DFT results

Task: estimate the harmonic transition-state theory on RPBE//rev-vdW-DF2 result for the surface reaction Si₂H₆(ads) → 2 SiH₃(ads) on Mo(110) with 2.3 preadsorbed Cp ligands per nm² (in-plane cell area 1.75 nm²) (remark: the path may rise further; only an estimate, as no saddle converged).
Answer: base-10 logarithm of the per-site reverse rate constant in s⁻¹ at 300 °C and unit coverages -18.1

Task: estimate the r2SCAN on HSE06 geometries result for Mg on In's site next to Sn on In's site in bixbyite In2O3 in Ia-3 (charge +1, spin 1/2, on the In site with 6 O at a mean 2.18 Å and the In site with 6 O at a mean 2.19 Å, about C1 symmetry, nucleus: O with 1 Mg at 2.09 Å and 2 In at 2.29 Å, with the most spin) (remark: in a test radical the isotropic part was over 25% off the all-electron value).
Answer: a_iso(¹⁷O) -84.0 MHz and anisotropic ¹⁷O hyperfine coupling constant b (A∥ = a + 2b) -99.5 MHz